Ba2CoAuN (P4/mmm, no. 123) (under 3 GPa pressure) was studied in PBEsol, where its min. optical phonon freq. at Γ (imag. as negative) equals 24.57 cm⁻¹. Within PBEsol+DMFT, MgNbAl4 (F-43m, no. 216) is found to have a calculated band gap Eg of 0.00 eV. Within HSE06, AgHfZn4 (P6/mmm, no. 191) (remark: doubtful: it includes the strain energy of another functional's geometry) is found to have a ΔEf of -0.12 eV atom⁻¹. Within PBEsol, B3PAsSb (P3m1) is found to have a ΔEf of 0.08 eV atom⁻¹. Mg3SeTe2 (I-4m2) was studied in GLLB-SC, where its direction-averaged hole mass mh (harmonic mean) equals 0.565 mₑ. Within r2SCAN, BaRuAs (P4/nmm, no. 129) (biaxially strained by -1% in the (001) plane) is found to have a lattice strain Δd/d0 of the (001) planes of 0.727 %. Within PBEsol, ScTaAu8 (P4/m, no. 83) is found to have a DOS near EF (about ±0.4 eV) of 0.382 states/eV per atom, an arithmetic mean of the Voigt and Reuss shear moduli of 50.70 GPa, an E_Hill of 138.8 GPa, an ω_max(Γ) of the simulation cell of 228.5 cm⁻¹, a polycrystalline Poisson's ratio ν (Hill average) of 0.368 and a polycrystalline P-wave velocity of 3.721 km/s. TiTaNbMo3 (Cmm2, no. 35) was studied in PET-MAD-S 1.6 (machine-learned potential) (remark: without LO-TO splitting), where its highest phonon wavenumber at q = 0 (without LO–TO splitting) equals 219 cm⁻¹. Within HISS, Fe2Zn2OTe3 (C222, no. 21) (remark: doubtful: it relaxed to a cell whose proportions differ from the given one's by over 8%) is found to have a calculated band gap Eg of 2.20 eV. Within rVV10, Hg3SbAs2P3 (P31m, no. 157) is found to have a bulk modulus B of 24 GPa. Within MS-B86bl, Sc3Pt2 (P-3m1, no. 164) is found to have a volume per atom of 20.5 Å3/atom. TlInSeBr6 (I-4, no. 82) was studied in HSE06, where its mass density equals 4.933 g/cm3, its mean nearest-neighbor separation equals 2.774 angstrom, its a equals 7.383 angstrom, its c equals 10.84 angstrom, its average distance from Tl to its 12 nearest neighbors equals 3.748 angstrom and its average distance from In to its 12 nearest neighbors equals 3.747 angstrom. Within PBEsol, ZnC4H4SeS3 (P1, no. 1) (remark: without LO-TO splitting) is found to have a highest phonon wavenumber at q = 0 (without LO–TO splitting) of 2961 cm⁻¹. Within rev-vdW-DF2, K2Ca2SbBi (P4mm, no. 99) is found to have a CBM effective mass of 0.19 mₑ. ordered In0.25Ga0.75Te0.75Se0.25 (P3m1, no. 156) (+1.5% biaxial strain in (0001), no Poisson relaxation) was studied in r2SCAN+D3(BJ), where its E_strained − E_unstrained equals 4.024 meV per atom and its avg. in-plane stress (+ = tension) equals 1.373 GPa. Within HSE06, Cu3Zn (P-6m2, no. 187) is found to have a volume per atom of 12.5 Å3/atom. Within HSE06, ordered Ge0.1Si0.9 (Imm2, no. 44) is found to have a calculated minimum direct band gap of 1.385 eV. Within GLLB-SC, cubic Hf3N4 (I-43d) (-3% uniaxial strain along [110]) is found to have a calculated band gap Eg of 2.17 eV. As measured, unstrained Hf3N4 (cubic Th3P4 type, I-43d) has a band gap of 1.8 eV (nearly direct; spectroscopy combined with theory, soft X-ray spectroscopy). Within LDA, Au2AgSn (Pm, no. 6) is found to have a calculated band gap Eg of 0.00 eV. CdV2O4 (Fd-3m) was studied in PBEsol (remark: not the ground state; without LO-TO splitting), where its highest phonon wavenumber at q = 0 (without LO–TO splitting) equals 638 cm⁻¹. Within PBEsol, Zr3TaSi4 (Pm) is found to have a min. optical phonon freq. at Γ (imag. as negative) of 122.5 cm⁻¹, an e-ph coupling constant of 0.356 and a mean free path le of conduction electrons at 300 K of 6.947 nm. Ta2NbPt (Fm-3m, no. 225) was studied in LDA (remark: without LO-TO splitting), where its highest phonon wavenumber at q = 0 (without LO–TO splitting) equals 232 cm⁻¹. Within HSE06, Ti2Se (P63/mmc, no. 194) (-3.6% biaxial strain in (0001), no Poisson relaxation) is found to have a calculated band gap Eg of 0.00 eV. Within HSE06, AgAlF6 (R-3, no. 148) is found to have a volume per atom of 12.6 Å3/atom. CsLaTe2O8 (P-3m1, no. 164) was studied in PBEsol, where its elastic stiffness coefficient c33 equals 16.41 GPa, its elastic stiffness coefficient c44 equals 10.63 GPa, its polycrystalline Poisson's ratio ν (Hill average) equals 0.249, its polycrystalline P-wave velocity equals 2.746 km/s, its polycrystalline shear wave velocity equals 1.587 km/s and its Debye temperature from elastic constants equals 184.5 K. Sr7CaP4 (R3m) was studied in HSE06+D3(BJ), where its calculated band gap Eg equals 0.00 eV. Within HSE06, Mg2TaAlB8 (P6/mmm, no. 191) is found to have an elastic stiffness coefficient c33 of 398.0 GPa, an elastic stiffness coefficient c44 of 76.12 GPa, a polycrystalline Poisson's ratio ν (Hill average) of 0.184, a polycrystalline P-wave velocity of 8.823 km/s, a polycrystalline shear wave velocity of 5.489 km/s and a Debye temperature from elastic constants of 862.6 K. Within r2SCAN+D3(BJ)-ATM, Al4SiC4 (P63mc, no. 186) (ε_[11-20] = +1.5%, uniaxial) is found to have an ε(0) of 14.6. SrCa2O3 (P-3m1, no. 164) (under 12 GPa pressure) was studied in r2SCAN, where its volume per atom equals 13.6 Å3/atom. Sr2LiSi (Amm2, no. 38) was studied in PBEsol, where its volume per atom equals 30.4 Å3/atom. Mg2Rh (C2/c, no. 15) was studied in PBEsol, where its volume per atom equals 16.2 Å3/atom. NaLiO2 (P-6m2) was studied in LDA, where its direction-averaged hole mass mh (harmonic mean) equals 2.237 mₑ, its elastic stiffness coefficient c11 equals 22.51 GPa, its elastic stiffness coefficient c12 equals 198.2 GPa, its elastic stiffness coefficient c13 equals -5.22 GPa and its elastic stiffness coefficient c33 equals 187.9 GPa.